DFT results

When a neutral missing Ag atom in AgCu2 [No. 139] (27-atom supercell, Cu-rich conditions) is calculated with r2SCAN+D4 (remark: doubtful: it includes the strain energy of another functional's geometry), the ΔE_f is 1.2 eV.
When Sc2AsPO8 [No. 38] is calculated with r2SCAN, the E_f is -2.8 eV atom⁻¹.
When Ag3Ni3TeO8 [No. 12] is calculated with HSE06 (remark: doubtful: the average over energy may be far from the value at the Fermi level itself, and can even change the other way), the spin polarization near E_F is 97.24 %.
When a neutral missing Au atom in NaAuO2 [No. 63] (calculated in a cell of 48 atoms) is calculated with vdW-DF2, the total spin moment per cell is 2.995 μB and the largest atomic spin magnetic moment is 0.427 μB.
We ran r2SCAN on a (100) film of LaVO3 (about 8 Å thick, with Se for the outermost O) and found that its E_vac − E_VBM is 5.7 eV.
We ran PBEsol on neutral interstitial Li in ordered In2.5Ga0.5N2As [No. 8] (24-atom supercell, referenced to the pure elements) (remark: doubtful: it relaxed to a cell whose proportions differ from the given one's by over 8%) and found that its ΔE_f is -0.1 eV.
We ran GAM on a neutral Te-on-Si antisite defect in Sc8Si3Te4Se [No. 166] (32-atom supercell, referenced to the pure elements) (remark: doubtful: it includes the strain energy of another functional's geometry) and found that its ΔE_f is -0.6 eV.
When the (1 0 0) TiAu4 surface [No. 87] (slab thickness = 12.9 Å) is calculated with PET-MAD-S 1.6 (machine-learned potential), the E_surf is 1.6 J m-2.
We ran HISS on FeCoPt6 [Fm-3m] and found that its mean atomic volume is 15 Å³/atom.
We ran M11-L on Mg4NiCu [P4/mcc] and found that its DOS within ~0.4 eV of E_F is 0.384 states/eV per atom.
We ran HSE06 on Ge substituting for Ga in YPdGa2 [Cmcm] (1 in 16) and found that its ΔE_sub is -0.1 eV.
When Sc2CuGa2 [No. 127] is calculated with PET-OMat-S (machine-learned potential), the mean atomic volume is 18 Å³/atom.
When the (0 0 1) YGe surface [No. 141] (slab thickness = 10.6 Å) is calculated with r2SCAN+rVV10, the DOS within ~0.2 eV of E_F is 0.700 states/eV per atom.
When a nanosheet of SnInSbTe4 [No. 160] (1L) is calculated with rev-vdW-DF2, the calculated bandgap is 0.3 eV.
We ran HSE06+D3 on a sheet of SiTe [Cmc21] (2 layers) and found that its mean distance to the closest neighbouring atom is 2.445 Å, its z_max − z_min of the atomic positions is 11.97 Å and its average spacing between neighboring layers is 7.533 Å.
We ran r2SCAN on a neutral missing Nb atom in NbNiSi [No. 74] (calculated in a cell of 36 atoms) and found that its average outward movement of the atoms coordinating the defect site is -0.016 Å and its largest displacement of a host atom is 0.115 Å.
When WNiAl2 [No. 225] is calculated with PBEsol+DMFT, the largest long-lived d-shell local moment in the paramagnetic state is 0.018 μB and the maximum instantaneous local moment of a d shell is 0.978 μB.
We ran PBEsol on ordered Hg0.2Zn0.8S0.4Te0.6 [No. 8] and found that its E_f is -0.4 eV atom⁻¹.
When a nanosheet of PtNb2S4Se2 [No. 12] (1L) is calculated with SevenNet-l3i5 (machine-learned potential) (remark: doubtful: it includes the strain energy of another functional's geometry), the E_f is -0.8 eV atom⁻¹.
When C15 CaPd2 is calculated with r2SCAN, the DOS within ~0.4 eV of E_F is 0.454 states/eV per atom.
When Ni9Hf7Ti2 [No. 8] is calculated with OFR2, the DOS within ~0.4 eV of E_F is 0.959 states/eV per atom.
When BaMgZn2Ga2 [No. 164] is calculated with LDA, the DOS within ~0.4 eV of E_F is 0.451 states/eV per atom.
We ran PBEsol on the (1 1 0) MnN surface [No. 87] (slab thickness = 15.8 Å) and found that its E_surf is 1.0 J m-2.
When BiSO3F [No. 11] is calculated with r2SCAN (remark: without LO-TO splitting), the ω_max(Γ) is 965 1/cm.
We ran EAM (force field) on Ti5Pt4Pd [No. 123] and found that its Voigt–Reuss–Hill shear modulus is 33.98 GPa, its Hill-averaged Young's modulus is 94.87 GPa, its C11 is 201.2 GPa, its C12 is 102.0 GPa, its C13 is 145.6 GPa and its C33 is 188.8 GPa.
We ran BEEF-vdW on the (10-10) MgCuP surface [No. 189] (slab thickness = 16.3 Å) and found that its work function Φ is 3.3 eV.
When the (010) surface of MoCoNi2Si5 [Imm2] (5.7 Å film) is calculated with HSE06 (remark: doubtful: it includes the strain energy of another functional's geometry), the E_surf is 1.8 J m-2.
When Ti4NbMo3C4 [No. 160] is calculated with r2SCAN, the lattice parameter a is 5.990 Å and the cell length c is 14.95 Å.
When Fe2Ge3 [No. 116] is calculated with rVV10, the calculated occupied-unoccupied gap is 0.116 eV.
We ran HSE06 on a (110) film of Ta3MnRu2 (about 9 Å thick, with Ti for the outermost Mn) (remark: doubtful) and found that its DOS within ~0.2 eV of E_F is 0.453 states/eV per atom.
When a neutral missing Tl atom in NiTl2PbO6 [No. 5] (calculated in a cell of 30 atoms) is calculated with SOGGA11, the DOS within ~0.4 eV of E_F is 0.443 states/eV per atom, the spin polarization near E_F is -64.99 %, the total spin moment per cell is 3 μB and the largest atomic spin magnetic moment is 0.684 μB.
When the (1 1 0) Ba3Ga4Si2 surface [No. 12] (slab thickness = 4.0 Å) is calculated with PBEsol, the work function Φ is 2.8 eV.